Computed values

crystal & case & method & remark & result \\
\hline
substitutional nitrogen impurity (N_O) in amorphous InGaZnO₄ & O site, original bond lengths 2.02 Å (Ga) and 2.11, 2.16, 2.29 Å (In) & HSE06 (relaxed in HSE06) & a learned potential made the glass; not checked against measurements, and a related check on crystals missed; one site in one model; includes a lasting rearrangement of the glass & correlation energy U including structural relaxation -0.41 eV \\
Si vacancy near the interface of SiO₂ on the (0001) and (000-1) faces of 4H-SiC & in 4H-SiC at a depth of 3.8 Å from its C-face (0001̄) interface with SiO₂ (no. 2), 4 C in the site's first shell & HISS & one site in one model; the same calculation in HSE06 missed its lab check & effective correlation energy U_eff at charge state -2 0.50 eV; effective correlation energy U_eff at charge state -3 0.57 eV \\
interstitial H near the interface of SiO2 on Si(110) & 5.2 Å into the amorphous SiO2 from interface 2, bonded to 1 O at charge +1, bonded to 1 Si at charge -1 & TASK & one site in one model; a lower state of another sort isn't counted; the same calculation in HSE06 missed its lab check & effective correlation energy U_eff at charge state 0 -1.05 eV \\